First-principles data

An O atom (bonded to 1 In and 2 Ga; 3.21 Å from the defect) at interstitial H (charge -1; as H on metal; nearest metals Zn at 1.7 Å, Zn at 1.8 Å, Zn at 2.9 Å, In at 3.0 Å and Ga at 3.6 Å) in low-density a-InGaZnO4 model with ρ = 5.24 g·cm⁻³ was studied in r2SCAN meta-GGA (remark: such values missed their lab check; a learned potential made the glass; usually not the lowest form at this charge; includes a lasting rearrangement of the glass), where its C_Q(¹⁷O) equals 6.28 MHz and its EFG asymmetry parameter η equals 0.10. Within HSE06 on r2SCAN geometries, an O atom (bonded to 3 Ga; 2.82 Å from the defect) at interstitial H (charge -1; as a hydroxyl; nearest metals Ga at 2.4 Å, Ga at 2.4 Å, Ga at 2.6 Å, In at 2.9 Å and In at 3.1 Å) in amorphous In-Ga-O with In:Ga = 1:1 (remark: such values missed their lab check; a learned potential made the glass; it may ionize in a larger cell; metals trap two of the electrons, and in HSE06 such forms are almost never as stable as charge +1; includes a lasting rearrangement of the glass) is found to have a C_Q(¹⁷O) of 5.14 MHz. An O atom (neighbours Zn at 1.97 Å (which has 4 O), In at 2.10 Å (5 O), In at 2.14 Å (5 O), In at 2.62 Å (5 O); 2.54 Å from the defect) at an O vacancy holding two H (charge 0; as two H on metals; the missing O was bonded to 3 In and 1 Zn; nearest metals Zn at 1.9 Å, In at 2.1 Å, In at 2.2 Å, In at 2.7 Å and Zn at 3.2 Å) in amorphous In-Zn-O with In:Zn = 1:1 was studied in r2SCAN meta-GGA (remark: such values missed their lab check; a learned potential made the glass), where its C_Q(¹⁷O) equals 3.84 MHz and its EFG asymmetry parameter η equals 0.77. Within HSE06 on r2SCAN geometries, an O atom (bonded to 3 In; 3.09 Å from the defect) at an O vacancy (charge 0; the missing O was bonded to 1 In and 2 Ga; nearest metals Ga at 2.0 Å, In at 2.1 Å, Ga at 2.3 Å, In at 2.4 Å and In at 3.2 Å) in amorphous In-Ga-O with In:Ga = 2:1 (remark: such values missed their lab check; a learned potential made the glass) is found to have a C_Q(¹⁷O) of 4.59 MHz. Within LAK on r2SCAN geometries, an O atom (neighbours Ga at 1.95 Å (which has 4 O), Zn at 2.08 Å (4 O), In at 2.12 Å (6 O), In at 2.27 Å (6 O); 2.77 Å from the defect) at an O vacancy holding two H (charge 0; as two H on metals; the missing O was bonded to 2 In, 1 Ga and 1 Zn; nearest metals Zn at 1.9 Å, In at 2.2 Å, Ga at 2.3 Å, In at 2.6 Å and Zn at 3.1 Å) in amorphous 2:1:2 indium-gallium-zinc oxide (remark: such values missed their lab check; a learned potential made the glass; includes a lasting rearrangement of the glass; the sign means little, as η is near 1) is found to have a C_Q(¹⁷O) of -2.80 MHz and an EFG asymmetry parameter η of 0.90. An O atom (bonded to 1 In and 2 Ga; 3.89 Å from the defect) at interstitial H (charge +1; as a hydroxyl; nearest metals Zn at 2.5 Å, Zn at 2.5 Å, In at 2.5 Å, Ga at 2.8 Å and Ga at 2.8 Å) in amorphous 4:2:3 indium-gallium-zinc oxide was studied in HSE06 on r2SCAN geometries (remark: such values missed their lab check; a learned potential made the glass), where its C_Q(¹⁷O) equals 4.77 MHz. An O atom (bonded to 2 In, 1 Ga and 1 Zn; 3.10 Å from the defect) at an O vacancy (charge +2; the missing O was bonded to 2 In and 2 Zn; nearest metals Zn at 2.3 Å, In at 2.6 Å, Zn at 2.8 Å, In at 2.8 Å and Ga at 3.1 Å) in amorphous 5:1:3 indium-gallium-zinc oxide was studied in HSE06 on r2SCAN geometries (remark: such values missed their lab check; a learned potential made the glass; includes a lasting rearrangement of the glass), where its C_Q(¹⁷O) equals -3.37 MHz. Within r2SCAN meta-GGA, an O atom (bonded to 3 Ga; 3.77 Å from the defect) at an O vacancy holding one H (charge +1; as H on metal; the missing O was bonded to 3 Ga; nearest metals Ga at 1.8 Å, Ga at 2.0 Å, Ga at 2.9 Å, Ga at 3.0 Å and Ga at 3.4 Å) in Ga2O3 in the amorphous phase (remark: such values missed their lab check; a learned potential made the glass) is found to have a C_Q(¹⁷O) of 5.18 MHz and an EFG asymmetry parameter η of 0.75. An O atom (bonded to 2 In and 1 Ga; 3.69 Å from the defect) at an O vacancy (charge 0; the missing O was bonded to 2 Ga and 1 Zn; nearest metals Ga at 1.6 Å, Ga at 1.7 Å, Zn at 1.8 Å, Ga at 3.7 Å and Zn at 3.9 Å) in amorphous 1:3:2 indium-gallium-zinc oxide was studied in HSE06 on r2SCAN geometries (remark: such values missed their lab check; a learned potential made the glass), where its C_Q(¹⁷O) equals -4.20 MHz. An O atom (bonded to 1 In, 1 Ga and 1 Zn; 3.93 Å from the defect) at interstitial H (charge +1; as a hydroxyl; nearest metals Zn at 2.4 Å, In at 2.6 Å, Zn at 2.6 Å, Ga at 2.7 Å and In at 2.8 Å) in amorphous In-Ga-Zn oxide (In:Ga:Zn = 2:1:1) was studied in LAK on r2SCAN geometries (remark: such values missed their lab check; a learned potential made the glass; includes a lasting rearrangement of the glass), where its C_Q(¹⁷O) equals 5.57 MHz. Within LAK on r2SCAN geometries, an O atom (bonded to 4 Zn; 3.89 Å from the defect) at an O vacancy (charge 0; the missing O was bonded to 2 In and 2 Zn; nearest metals In at 1.7 Å, Zn at 2.3 Å, In at 2.5 Å, Zn at 2.6 Å and Zn at 3.1 Å) in amorphous In-Zn-O with In:Zn = 1:3 (remark: such values missed their lab check; a learned potential made the glass; it may ionize in a larger cell; includes a lasting rearrangement of the glass; the sign means little, as η is near 1) is found to have a C_Q(¹⁷O) of 1.75 MHz. An O atom (bonded to 3 In and 1 Zn; 2.52 Å from the defect) at an O vacancy (charge +2; the missing O was bonded to 3 In and 1 Ga; nearest metals Ga at 2.2 Å, In at 2.3 Å, In at 2.4 Å, In at 2.5 Å and Zn at 3.2 Å) in amorphous 3:1:2 indium-gallium-zinc oxide was studied in r2SCAN meta-GGA (remark: such values missed their lab check; a learned potential made the glass), where its C_Q(¹⁷O) equals 2.08 MHz and its EFG asymmetry parameter η equals 0.77.